Al2 Ga1 O7 P1 [Cm] by LDA (VWN) (remark: doubtful: it includes the strain energy of another functional's geometry) → formation energy referenced to the R3m phases of Al3PO7 and Ga3PO7 1.955 meV per atom